DFT results

We ran r2SCAN molecular dynamics on a primary knock-on nitrogen atom in boron nitride (hexagonal BN structure, bonded to 3 B, 192-atom cell at 0 K, at r2SCAN+rVV10's lattice, kicked about 3° off [-1010], 3° from pointing at a bonded neighbour, on a line that passes 0.1 Å from the B atom 1.4 Å ahead) and found that its largest single-atom E_kin excluding the struck atom, following a recoil of 11.9 eV is 5.7 eV, its largest single-atom E_kin excluding the struck atom, following a recoil of 17.2 eV is 9.2 eV, its largest single-atom E_kin excluding the struck atom, following a recoil of 20.6 eV is 11.7 eV, its largest single-atom E_kin excluding the struck atom, following a recoil of 24.8 eV is 14.6 eV, its largest single-atom E_kin excluding the struck atom, following a recoil of 29.7 eV is 18.5 eV and its largest single-atom E_kin excluding the struck atom, following a recoil of 35.7 eV is 23.0 eV.